Computed values

r²SCAN predicts that the (11-20) surface of CaHSBr [P63mc] (6.5 Å film) has an EA of 1.70 eV.
r²SCAN gives rhombohedral Mn3Ge2 [R-3m, No. 166] a magnetic moment per atom of 1.59 μ_B/atom.
HSE06 gives a (110) film of Zr3Fe2Rh (about 9 Å thick ({110} on the underlying cubic axes)) a density of states within about 0.2 eV of the Fermi energy of 0.406 states/eV per atom, a spin polarization near the Fermi level of -12.38 % and a maximum atom-resolved spin moment of 2.452 μB.
HSE06 gives the (100) surface of V6Mo [C2/m] (17.8 Å film) a calculated band gap E_g of 0.00 eV.